HfAuAl (F-43m), Zn_Al, 1 in 16 | r2SCAN | lattice constant a: 6.250 Å | mean distance from the doped site to its 4 nearest neighbours: 2.756 Å | change in volume per atom: 0.015 %
HfTaW2Si2 (Fmm2), Ta_W[0], 36-atom cell, from the pure elements | r²SCAN+SOC (remark: doubtful: it includes the strain energy of another functional's geometry) | defect formation energy: -0.82 eV
W5MoIr5Cu (Pm) | PBEsol | density of states within about 0.4 eV of the Fermi level: 0.591 states/eV per atom
ZrPtPd2 (P4/mmm), Pd_Zr[0], 32-atom cell, from the pure elements | r2SCAN | defect formation energy: 2.82 eV
In4Ga2PAs5 (Pm), neutral As-on-Ga antisite (site 1 of 2), 24-atom cell, from the pure elements | SevenNet-0 (machine-learned potential) | defect formation energy: 1.22 eV
(010)-oriented BaPd2SnSb surface (P21/m), 4.7 Å film | r2SCAN | work function: 3.63 eV
BaMgRu2O8 (I-4) | PBEsol+DMFT | largest lasting moment of a d shell in the paramagnet: 1.174 μB | largest instantaneous moment of a d shell: 1.904 μB
Mn3Fe2Si3 (P63/mcm), Ni_Mn, 1 in 12 | r2SCAN | density of states within about 0.4 eV of the Fermi level: 0.505 states/eV per atom | spin polarisation near the Fermi level: -36.67 % | net spin moment of the cell: 44.36 μB | largest spin moment on one atom: 3.089 μB
(001)-oriented ReAl12 surface (Im-3), 11.2 Å film | r2SCAN | surface energy: 1.32 J/m2
Cu2Ga2TeS3 (C2) | mBJ | mean electron mass: 0.22 m_e
Ti2WCu (P4/mmm), Ti_Cu[0], 32-atom cell, from the pure elements | HSE06 (remark: doubtful: it includes the strain energy of another functional's geometry) | defect formation energy: 0.64 eV
(100)-oriented MgNiP surface (P4/nmm), 7.5 Å film | LDA | density of states within about 0.2 eV of the Fermi level: 0.582 states/eV per atom
Sc2MnTiO6 (R3), Bi substituting for Ti, 1 in 4 | HSE06 | calculated widest gap near the Fermi level: 2.005 eV | calculated gap between filled and empty levels: 1.451 eV | net spin moment of the cell: 19 μB | largest spin moment on one atom: 4.307 μB
NbWAl6 (C2/m), (010) surface, 7.7 Å film | PBEsol | density of states within about 0.2 eV of the Fermi level: 0.501 states/eV per atom
InGaBi2 (C2/m) | HSE12s | calculated band gap: 0.00 eV
Pb3SnTe4 (Cmmm), neutral Pb vacancy (site 2 of 2), 32-atom cell, from the pure elements | PET-OMAD-S (machine-learned potential) | defect formation energy: 1.18 eV
(001)-oriented BaCdS2 surface (Pnma), 13.8 Å film | LDA | ionization energy: 5.78 eV
MoPd5 (Cmmm), (010) surface, 11.6 Å film | LDA | work function: 4.86 eV
Sc4PtCu2Al (R-3m), Ag_Cu, 1 in 8 | MS-PBEl (remark: doubtful: it includes the strain energy of another functional's geometry) | substitution energy: -0.12 eV
Mn2FeGeN (I4/mcm) | PBEsol+DMFT (remark: doubtful: the result may owe much to the strain of another method's geometry) | largest lasting moment of a d shell in the paramagnet: 1.045 μB | largest instantaneous moment of a d shell: 2.219 μB
(010)-oriented K2PbSSe surface (P21/m), 8.6 Å film | HSE06 | electron affinity: 1.36 eV
SnTaVS6 (Cm), 2D sheet, 1 layer | HSE06+D3(BJ) | largest spin moment on one atom: 1.785 μB
Ni15AgB8 (Imm2) | AM05 | density of states within about 0.4 eV of the Fermi level: 0.616 states/eV per atom
211 MAX phase Nb2AlC, Lu_Nb, 1 in 16 | HSE06 | density of states within about 0.4 eV of the Fermi level: 0.283 states/eV per atom